revPBE predicts that orthorhombic ordered Si0.5Ge0.5O2 (space group #20) (remark: doubtful: it includes the strain energy of another functional's geometry) has a formation energy of -2.0 eV per atom.